DFT results

[r2SCAN] ThMo2SiC in Cmcm: density = 9.15 g/cm³, energy above competing phases = -47 meV/atom, cohesive energy = 6.40 eV/atom, states at Fermi level = 0.37 per eV per atom
[r2SCAN] TbFeC2 in Amm2: density = 7.92 g/cm³, energy above competing phases = 15 meV/atom, states at Fermi level = 0.03 per eV per atom
[r2SCAN+rVV10] Sb2O3 in Cmc21: density = 5.63 g/cm³, cohesive energy = 4.26 eV/atom [experimental value: Sb2O3 (phase not stated): cohesive energy 4.14 eV per atom (heats of formation); Sb2O3 (valentinite, Pccn): density 5.76 g/cm³ (printed as specific gravity)]
[r2SCAN] Mg3ZrN3F in #221: density = 4.30 g/cm³, energy above competing phases = 13 meV/atom, cohesive energy = 5.06 eV/atom
[optB86b-vdW] LaYSe4 (lanthanum yttrium selenide) in #99: density = 6.25 g/cm³, energy above competing phases = 27 meV/atom, states at Fermi level = 0.16 per eV per atom
[r2SCAN] PbF2 in P63mc: density = 8.08 g/cm³, cohesive energy = 4.03 eV/atom [experimental value: PbF2 (phase not stated): density 8.2 g/cm³, cohesive energy 3.51 eV per atom (heats of formation)]
[r2SCAN+D4] AgRh(CO3)2 in #167: density = 5.10 g/cm³, energy above competing phases = -8 meV/atom
[r2SCAN] Sr2HgO2Cl2 in #12: density = 5.13 g/cm³, energy above competing phases = -28 meV/atom
[r2SCAN+rVV10] NaGeNbO5 in #14: density = 4.40 g/cm³, energy above competing phases = 12 meV/atom, cohesive energy = 5.72 eV/atom
[r2SCAN] L12 YIn3: density = 7.33 g/cm³, energy above competing phases = -98 meV/atom, cohesive energy = 3.36 eV/atom, states at Fermi level = 0.49 per eV per atom
[r2SCAN+rVV10] PtSi2P2 in P21: density = 6.25 g/cm³, cohesive energy = 5.04 eV/atom, states at Fermi level = 0.038 per eV per atom
[r2SCAN] HoZrSb (holmium zirconium antimonide) in #139: density = 8.36 g/cm³, energy above competing phases = -10 meV/atom, states at Fermi level = 0.96 per eV per atom